First-principles data

1. ruthenium (#194), loosely packed step along the [1-100] direction on the (0001) facet, stepped (1 1 -2 11) face without reconstruction, monolayer steps, 7.4 Å terrace width, two alternating step edges averaged: r²SCAN+rVV10 on rescaled PBEsol geometries (remark: this method missed its lab check) step formation energy per period 1220 meV, step formation energy per length 260.8 meV/Å
2. cobalt disilicide, densely packed, square-faceted A step on the (111) facet, CaF₂ structure, non-reconstructed, from vicinal (113) with monolayer steps separated by 5.4 Å terraces, complete Si–Co–Si sandwich on top, step-edge termination with the third lowest PBEsol energy midway between the Si-rich and Co-rich limits, fewest neighbors on Co (4), 1 fewer Si per edge repeat than bulk and terraces account for: RPBE on rescaled PBEsol geometries (remark: the same calculation in r2SCAN+rVV10 missed its lab check) step formation energy per period (chemical potentials midway between the pure elements' limits) 1170 meV, step formation energy per length (chemical potentials midway between the pure elements' limits) 307.2 meV/Å, step formation energy per period (Co-rich, at pure Co's chemical potential) 852 meV, step formation energy per period (Si-rich, at pure Si's chemical potential) 1488 meV
3. copper (#225), [1-12] step on the (110) surface, vicinal model: unreconstructed (5 3 -1), single-height steps, terrace width = 4.1 Å: RPBE on rescaled PBEsol geometries (remark: the same calculation in r2SCAN+rVV10 missed its lab check) step formation energy per period 125 meV, step formation energy per length 27.8 meV/Å
4. molybdenum disilicide, [1-10] step on the (110) surface, C11b structure, unreconstructed, one layer high, from the vicinal (1 1 -1) surface with terraces 7.8 Å wide, lowest-energy edge termination in PBEsol at midway chemical potentials, whose least coordinated atom is Si with 5 neighbours, with 1 more Si atom per period than the crystal and its terraces would have: LDA on rescaled PBEsol geometries (remark: the same calculation in r2SCAN+rVV10 missed its lab check; not converged with the slab's thickness or the k-mesh) step formation energy per period (chemical potentials midway between the pure elements' limits) 123 meV, step formation energy per length (chemical potentials midway between the pure elements' limits) 27.3 meV/Å, step formation energy per period (Mo-rich, at pure Mo's chemical potential) 559 meV, step formation energy per period (Si-rich, at pure Si's chemical potential) -313 meV
5. WSi2, step along [1-11] on the (110) surface, C11b structure, unreconstructed, one layer high, from the vicinal (2 1 -1) surface with terraces 5.9 Å wide, lowest-energy edge termination in PBEsol at midway chemical potentials, whose least coordinated atom is Si with 5 neighbours, stoichiometric: r²SCAN+rVV10 on rescaled PBEsol geometries (remark: this method missed its lab check) step formation energy per period 392 meV, step formation energy per length 86.8 meV/Å
6. aluminum (#225), [011] step on the (100) surface, vicinal model: unreconstructed (11 -1 1), single-height steps, terrace width = 15.6 Å: PBEsol (remark: the same calculation in r2SCAN+rVV10 missed its lab check; not converged with the slab's thickness or the k-mesh) step formation energy per period 133 meV, step formation energy per length 46.9 meV/Å
7. nickel disilicide, B-steps, running along a close-packed direction with triangular microfacets, on the (111) surface, cubic fluorite, unreconstructed, terrace termination: full Si-Ni-Si layer, step height: one layer, vicinal plane: (110), terrace width: 4.4 Å, edge: lowest in PBEsol energy at midpoint μ, least coordinated edge atom: Ni (CN 6), edge composition: stoichiometric: LDA on rescaled PBEsol geometries (remark: the same calculation in r2SCAN+rVV10 missed its lab check) step formation energy per period 442 meV, step formation energy per length 116.6 meV/Å
8. nickel monoaluminide (#221), [1-10] step on the (110) surface, unreconstructed monolayer-high step on vicinal (3 3 -1) with 8.6 Å wide terraces, second most favorable edge termination in PBEsol at the midpoint of the chemical potential range, 7-fold Ni as its least coordinated atom, Al-deficient by 0.5 atoms per step repeat compared with bulk plus terraces: RPBE on rescaled PBEsol geometries (remark: the same calculation in r2SCAN+rVV10 missed its lab check) step formation energy per period (chemical potentials midway between the pure elements' limits) 705 meV, step formation energy per length (chemical potentials midway between the pure elements' limits) 170.9 meV/Å, step formation energy per period (Ni-rich, at pure Ni's chemical potential) 383 meV, step formation energy per period (Al-rich, at pure Al's chemical potential) 1027 meV
9. TiN (Fm-3m), step along [011] on the (100) surface, unreconstructed, one layer high, from the vicinal (5 -1 1) surface with terraces 7.4 Å wide, second lowest-energy edge termination in PBEsol at midway chemical potentials, whose least coordinated atom is Ti with 3 neighbours, with 0.5 fewer N atoms per period than the crystal and its terraces would have: LDA on rescaled PBEsol geometries (remark: the same calculation in r2SCAN+rVV10 missed its lab check) step formation energy per period (chemical potentials midway between the pure elements' limits) 1482 meV, step formation energy per length (chemical potentials midway between the pure elements' limits) 501.2 meV/Å, step formation energy per period (Ti-rich, at pure Ti's chemical potential) 393 meV, step formation energy per period (N-rich, at pure N's chemical potential) 2571 meV
10. tantalum (#229), [1-10] step on the (110) surface, vicinal model: unreconstructed (5 5 -2), single-height steps, terrace width = 8.2 Å: PBEsol (remark: the same calculation in r2SCAN+rVV10 missed its lab check) step formation energy per period 920 meV, step formation energy per length 198.2 meV/Å
11. scandium trialuminide, B-steps, running along a close-packed direction with triangular microfacets, on the (111) surface, L12 structure, unreconstructed, one layer high, from the vicinal (332) surface with terraces 13.3 Å wide, lowest-energy edge termination in PBEsol at midway chemical potentials, whose least coordinated atom is Al with 7 neighbours, with 0.33 fewer Sc atoms per period than the crystal and its terraces would have: LDA on rescaled PBEsol geometries (remark: the same calculation in r2SCAN+rVV10 missed its lab check) step formation energy per period (chemical potentials midway between the pure elements' limits) 575 meV, step formation energy per length (chemical potentials midway between the pure elements' limits) 100.7 meV/Å, step formation energy per period (Al-rich, at pure Al's chemical potential) 243 meV, step formation energy per period (Sc-rich, at pure Sc's chemical potential) 907 meV
12. rhodium metal (#225), densely packed, square-faceted A step on the (111) facet, vicinal model: unreconstructed (223), single-height steps, terrace width = 10.8 Å: RPBE on rescaled PBEsol geometries (remark: the same calculation in r2SCAN+rVV10 missed its lab check) step formation energy per period 443 meV, step formation energy per length 162.7 meV/Å
13. molybdenum (#229), [-111] step on the (211) surface, vicinal model: unreconstructed (312), single-height steps, terrace width = 6.6 Å: PBEsol (remark: the same calculation in r2SCAN+rVV10 missed its lab check) step formation energy per period 173 meV, step formation energy per length 64.0 meV/Å
14. ruthenium aluminide (#221), [1-11] step on the (110) surface, vicinal model: unreconstructed (6 5 -1), single-height steps, terrace width = 13.4 Å: r²SCAN+rVV10 on rescaled PBEsol geometries (remark: this method missed its lab check; run without spin, though a magnetic state lies lower) step formation energy per period 869 meV, step formation energy per length 168.3 meV/Å
15. cobalt (#194), alternating A- and B-type close-packed steps on the (0001) surface, stepped (01-14) face without reconstruction, monolayer steps, 4.2 Å terrace width, two alternating step edges averaged: PBEsol (remark: the same calculation in r2SCAN+rVV10 missed its lab check) step formation energy per period 475 meV, step formation energy per length 193.7 meV/Å